r2SCAN+rVV10 run on C on O's site in free-standing monolayer SnO (remark: not checked against measurements) finished: formation energy when neutral (from graphite and O2 gas) = 7.01 eV
ωB97M-V//ωB97X-D3(BJ) run on the gas-phase dissociation MoSCl3⁻ → MoSCl2⁻ + Cl (remark: not checked against measurements) finished: reaction energy for dissociation at 0 K = 3.97 eV
scalar-relativistic r2SCAN run on an isolated pair of neutral Be and Al atoms, lowest electronic state found, spin-unrestricted finished: S² expectation value at an internuclear distance of 0.6 Å = 3.75, S² expectation value at an internuclear distance of 0.7 Å = 3.76, S² expectation value at an internuclear distance of 0.8 Å = 3.76, S² expectation value at an internuclear distance of 0.9 Å = 3.76, S² expectation value at an internuclear distance of 1 Å = 3.76, S² expectation value at an internuclear distance of 1.1 Å = 3.76
G₀W₀@r2SCAN + r2SCAN relaxation energies run on ferroelectric TaLiO₃ (No. 161), Ti on the Ta site (TiTa) (remark: less sure for a partly filled d or f shell; the host's gap is unsure; not converged with the cell's size; not checked against measurements) finished: (3+/2+) thermodynamic transition level above the valence band edge = 1.43 eV, (−/2−) thermodynamic transition level above the valence band edge = 5.32 eV
r2SCAN+rVV10 on rescaled rev-vdW-DF2 geometries run on subsurface O interstitial in IrAl(110) (Al/Ir termination), areal oxygen concentration 2.0 nm⁻², lowest-energy configuration with the atom in the first 2.15 Å below the surface (remark: the same calculation in rev-vdW-DF2 missed its lab check on pure metals) finished: reaction energy for H₂O(g) → O(absorbed) + H₂(g) (negative if exothermic) = 3.37 eV, relative energy vs. surface O = 3.78 eV
r2SCAN+rVV10//rev-vdW-DF2 run on AlCl₃* → AlCl₂* + Cl* on Cu(111) (remark: the same calculation in rev-vdW-DF2 missed its lab check) finished: barrier height from the adsorbed reactant to the transition state = 0.19 eV, transition-state energy relative to the gas-phase reactant = -1.49 eV
harmonic transition-state theory on RPBE//rev-vdW-DF2 run on the reaction Mo((CH3)3CN)2(N(CH3)2)2* → Mo(CH3C(CH2)(CH3)N)((CH3)3CN)(N(CH3)2)2* + H* on Si-terminated hexagonal MoSi2(10-11) (remark: a lower path, on which other bonds change too, may exist) finished: log₁₀(k_−1/s⁻¹), reverse step, per site with θ = 1 for each reacting adsorbate, T = 300 °C = -3.9, log10 of the reactive uptake coefficient per gas-surface collision at T = 300 °C = -37.6
optB88-vdW//r2SCAN+rVV10 run on amorphous Si3N4 with 4.3 NH2 and 4.3 NH per nm², TiCl4 adsorbed on a full inhibitor layer of acetic acid (bound by AcOH + NH2* → C2H3O2* + NH3; 4.3 per nm²), 1.16 nm² cell (remark: not checked against measurements; one patch of a glass that a learned potential made; the slab has a lower form) finished: molecular adsorption energy (negative if bound) = -1.05 eV
r2SCAN ΔSCF on r2SCAN+rVV10 geometries run on hydroxylated monoclinic HfO2(-111), with 2.3 terminal OH and 2.3 bridging OH per nm², Hf atom (bonded to 4 Cl, and to 2 O of the surface) of intact adsorbed HfCl4, coverage 0.76 per nm² (remark: its lab check passed, but had no case like this; partly dissociated, with a bond stretched by over 18%; its calibration, in a metal, may not carry over; at best metastable, as a reacted form is lower; a bond of the surface opens; less sure for a transition metal in a compound) finished: Hf 4f7/2 BE (vs. E_vac of the adsorbate-free surface, one-point calibration to experiment) = 22.01 eV
LDA run on polar orthorhombic (Pca21) HfO2 with Al on 12.5% of the cation sites, Ce on 6.25% of the cation sites and compensating vacancies on 3.12% of the O sites, stress-free, one quasi-random Hf26Al4Ce2O62 cell (remark: not checked against measurements; uncertain, as one strain is very soft) finished: B_VRH = 203 GPa, shear modulus G (VRH) = 83 GPa
HSE06-D3//r2SCAN+rVV10 run on Hf(NMe2)4 adsorbed on amorphous InGaZnO4 with 6.9 OH per nm², intact molecule, surface coverage 0.86 nm^-2 (remark: not checked against measurements; one small patch, and a learned potential made the glass; the surface is metastable, as it has a lower form) finished: energy of adsorption, negative when adsorption is favorable = -2.64 eV
ωB97M-V//r2SCAN+rVV10 run on (3-aminopropyl)triethoxysilane adsorbed on dried amorphous SiO2, with strained, exposed Si and 1.4 free OH per nm², intact molecule, surface coverage 0.69 nm^-2 (remark: the same calculation in r2SCAN+rVV10 missed its lab check; one small patch, and a learned potential made the glass; the surface is metastable, as it has a lower form) finished: energy of adsorption, negative when adsorption is favorable = -2.70 eV
PBEsol ΔSCF on r2SCAN+rVV10 geometries run on clean (110) surface of molybdenum, C atom (in C4H10Ga; bonded to 3 H and C; C-C 1.53 Å) of reacted GaEt3 (split into C4H10Ga (on Mo) and C2H5 (on Mo)), coverage 0.89 × 10¹⁴ cm⁻² (remark: its lab check passed, but had no case like this; other products may be lower; a charge-transfer final state, so the main line may lie higher) finished: C 1s binding energy (referenced to the Fermi level, calibrated to one measured line) = 284.68 eV
r2SCAN run on amorphous In-Zn oxide (In:Zn = 2:1), O atom (neighbours Zn at 1.97 Å (which has 4 O), Zn at 2.03 Å (5 O), In at 2.16 Å (6 O), In at 2.17 Å (6 O); 2.36 Å from the defect) at interstitial H (charge 0; as H on metal; nearest metals Zn at 1.8 Å, Zn at 1.9 Å, Zn at 2.4 Å, In at 2.6 Å and In at 2.9 Å) (remark: a learned potential made the glass; the structure isn't a minimum in HSE06; this form is never the stable one in HSE06) finished: s-orbital spin population in the atom's PAW sphere = 0.003 electrons, p-projected spin density integrated over the atomic PAW sphere = 0.068 electrons
r2SCAN+rVV10 on rescaled rev-vdW-DF2 geometries run on Rh(110) slab with a single F-for-Rh substitution at 4.0 Å depth (remark: the same calculation in rev-vdW-DF2 missed its lab check on pure metals) finished: energy to replace one rhodium atom with fluorine, referred to gaseous HF less half a molecule of H₂ and to solid rhodium = 3.48 eV, segregation energy relative to the equivalent site 5.2 Å below the surface (negative if this site is favored) = 0.04 eV
r2SCAN run on wurtzite AlN with Mg on 16.7% of the cation sites and Sn on 16.7% of the cation sites, stress-free, one quasi-random Al32Mg8Sn8N48 cell, single domain (remark: the same calculation in r2SCAN+rVV10 missed its lab check) finished: piezoelectric coefficient d33 = 6.6 pm/V, piezoelectric coefficient d31 = -2.8 pm/V, piezoelectric coefficient d15 = -3.6 pm/V, d33,f with in-plane substrate clamping, along c = 4.85 pm/V
r2SCAN run on amorphous multicomponent oxide with In, Ga and Zn cations in a mole ratio of 5:1:6, O atom (bonded to 1 In and 3 Zn; 3.00 Å from the defect) at an O vacancy holding one H (charge +1; as H on metal; the missing O was bonded to 1 In and 3 Zn; nearest metals Zn at 1.8 Å, In at 2.1 Å, Zn at 2.4 Å, Zn at 2.4 Å and In at 3.6 Å) (remark: not checked against measurements; a learned potential made the glass; without the cell's charged background, about 0.2 eV higher per unit of positive charge; with the core hole its sign may differ) finished: O 1s binding energy shift without final-state effects, relative to the O average in the defect-free film = 0.39 eV, initial-state O 1s core-level binding energy shift relative to the same atom in the defect-free structure = 0.07 eV
r2SCAN+rVV10 run on SnF4(001), reaction Sn(SCH3)3* + F* → Sn vacancy + SnF(SCH3)3(g) at a top Sn atom (originally bonded to 6 F), 1.65 nm² cell (remark: not checked against measurements; a state may be metastable) finished: energy required for desorption of the etch product = 3.84 eV
r2SCAN+rVV10 run on O-deficient monoclinic HfO₂ (P21/c) with 3.12% of O sites vacant and uncompensated, Hf₃₂O₆₂ supercell, zero stress finished: density = 10.192 g/cm3, effective polar-mode frequency = 351 cm-1
optB88-vdW//rev-vdW-DF2 run on reaction Ir(EtCp)(cod)* → Ir(cyclo[C(CHCH3)CHCHCHCH])(cod)* + H* on Ir(111) precovered with 3.7 NH per nm², 1.61 nm² cell, cod: 1,5-cyclooctadiene (remark: the same calculation in rev-vdW-DF2 missed its lab check on clean surfaces' barriers; the search may have missed a lower arrangement of the layer) finished: barrier height from the adsorbed reactant to the transition state = 1.19 eV
DD-RSH-CAM run on zinc-blende InSb (F-43m), P on In's site (remark: an unsure finite-size correction; a lower state may be missing; spin-orbit coupling matters here, and is left out; this method missed its lab check) finished: (+/0) thermodynamic transition level above the valence band edge = 0.38 eV, (+/0) thermodynamic transition level below the conduction band edge = 0.05 eV
ωB97M-V/SMD//B3LYP-D4 run on aqueous cleavage of the Si-O bond of SiH2(SiH3)-OH (a cluster model of silicon) by HF with H3O⁺, reactants plus 3 explicit H2O, preformed etchant complex conc. 1 M, associative mechanism (remark: this method missed its lab check) finished: Gibbs free energy of the reactant complex relative to the separated reactants at 25 °C = 26.8 kJ mol⁻¹, Gibbs free energy of the first transition state (Si-F bond formation and 2 H transfers) relative to the separated reactants at 25 °C = 45.8 kJ mol⁻¹, free energy of the adduct intermediate relative to the isolated reactants at 25 °C = 10.5 kJ mol⁻¹, ΔGPC relative to isolated reactants (T = 25 °C) = -0.4 kJ mol⁻¹
DD-r2SCAN run on 4H-SiC, Fe in an interstitial position (Feᵢ), net magnetization 3 μB (q = +1), 2 μB (q = 0), metastable geometry for q = +1 (remark: such values missed their lab check) finished: PL FWHM (0 K, electron capture, initial charge +1) = 0.39 eV, PL band width W(0 K) for hole capture by the 0 state = 0.40 eV
ωB97M-V/SMD//B3LYP-D4 run on silicon–fluorine bond cleavage in SiF₃-F by NH₃ under aqueous conditions, 3 additional explicit water molecules, 1 M etchant, associative mechanism (remark: this method missed its lab check) finished: Gibbs free energy of the reactant complex relative to the separated reactants at 25 °C = 31.3 kJ mol⁻¹, Gibbs energy change from the separated reactants to the first intermediate (adduct) at 25 °C = -65.6 kJ mol⁻¹, ΔG‡ of TS2 (2 H transfers) measured from the separated reactants at 25 °C = -12.4 kJ mol⁻¹, G_rel of intermediate 2 (adduct, 25 °C, reference: reactants at infinite separation) = -12.6 kJ mol⁻¹, free energy of the Si–N bond-forming transition state TS3 relative to the isolated reactants at 25 °C = 7.9 kJ mol⁻¹, Gibbs free energy of the third intermediate (adduct) relative to the separated reactants at 25 °C = -52.3 kJ mol⁻¹
LAK + Boltzmann transport with a constant relaxation time run on A15 Ta₃Sb, at the r2SCAN equilibrium geometry (remark: the same calculation in r2SCAN missed its lab check on Hall coefficients for a constant mean free path) finished: normal Hall coefficient at 295 K (low field, negative for n-type conduction) = 2.78 ×10⁻¹⁰ m³/C
r2SCAN ΔSCF on HSE06 geometries run on amorphous HfO2 on amorphous SiO2, Hf atom (bonded to 6 O at 2.00 to 2.32 Å; 0.0 Å from the defect's centre; 2.0 Å into the amorphous HfO2 from the interface) at a regular Hf atom (as a self-trapping site) (charge -2; 2.0 Å into the amorphous HfO2 from the interface) in a stack (remark: atoms' shifts narrowly missed their lab check; one small model of the interface; includes a wider rearrangement of the stack; the frozen core made Hf's shifts 21% too large in test molecules) finished: change in the same atom's Hf 4f binding energy on introducing the defect = -2.04 eV
HSE06+D3(BJ)//r2SCAN+rVV10 run on 6-atom Cu nucleus on a substrate-free MoS₂ monolayer with one S vacancy for every 16 top S sites, lowest-energy geometry found, no chemical reaction with the support (remark: the same calculation in r2SCAN+rVV10 missed its lab check; each separated part has a vacancy of its own) finished: Eb = [n E_adatom/slab − E_cluster/slab − (n − 1) E_slab]/n = -0.57 eV, dissociation energy into adsorbed 4-atom and 2-atom clusters = -0.65 eV
ωB97M-V/C-PCM//B3LYP-D4 run on the aqueous cleavage of the Si-N bond of Si(OH)3-NH2 (a cluster model of silicon nitride) by water (helped by acetic acid), 3 further explicit waters, etchant at 1 mol/L, associative path (remark: this method missed its lab check) finished: Gibbs free energy of the reactant complex relative to the separated reactants at 25 °C = 8.0 kJ mol⁻¹, first transition-state free energy with respect to infinitely separated reactants (silicon–oxygen bond formation and hydrogen transfer, 25 °C) = 24.8 kJ mol⁻¹, free energy of the adduct intermediate relative to the isolated reactants at 25 °C = -9.3 kJ mol⁻¹, relative free energy of TS2 at 25 °C (Si-N cleavage, separated reactants taken as zero) = 0.4 kJ mol⁻¹, ΔGPC relative to isolated reactants (T = 25 °C) = -53.6 kJ mol⁻¹
PBEsol run on NaAuSn (Pnma), r2SCAN structure, axes b < a < c finished: ⟨vF⟩ = 7.88 ×10⁵ m/s
harmonic transition-state theory on RPBE//rev-vdW-DF2 run on reaction Ni(tmeda)* → Ni* + tmeda* on Ni(111), tmeda: tetramethylethylenediamine (remark: DFT didn't follow the whole path) finished: log10(kf/s⁻¹) at 200 °C = -5.0, log10(kf/s⁻¹) at 300 °C = -1.9, log10(kf/s⁻¹) at 400 °C = 0.3, log₁₀(k_−1/s⁻¹), reverse step, per site with θ = 1 for each reacting adsorbate, T = 300 °C = 12.1
optB88-vdW on rev-vdW-DF2 geometries run on hydroxyl-terminated α-Al₂O₃(0001) (bridging OH, 15.3 nm⁻²), ordered monolayer of the aminosilane C8H21NSi (O-H* + R-SiMe2(NMe2) → O-SiMe2R* + HNMe2, R = butyl), surface density 3.41 molecules per nm², 2 in each cell (remark: this kind of calculation missed its lab check; such changes were mostly too negative) finished: work function change upon coating (vacuum level shift, no band bending) = 0.43 eV
CCSD(T)//ωB97X-D3(BJ) run on gas-phase ion-pair formation e⁻ + GeMe3(NH2) → GeMe2(NH2)⁺ + CH3⁻ + e⁻ (remark: not checked against measurements) finished: reaction threshold energy from thermochemistry at 0 K = 9.27 eV